| formula | system | method | remark | net Rh atom uptake per ALD cycle at 300 °C [atoms/nm²] | net Rh atom uptake per ALD cycle at 400 °C [atoms/nm²] |
|---|---|---|---|---|---|
| ABC-type thermal ALD of Rh on Rh(111) (A = Rh(CH2CHCH2)(CO)2, B = HI, C = H2) | doses: 10 Pa for 2 s then 100 Pa for 10 s then 100 Pa for 10 s, with 5 s purges | a mean-field microkinetic model on RPBE//rev-vdW-DF2 (worse than guessing on published processes) | this model missed its lab check; the model has no sink for the precursor's carbon, so any that stays limits growth; unlimited, CVD-like growth from an endless supply of gas, with solid C favoured | 67 | 360 |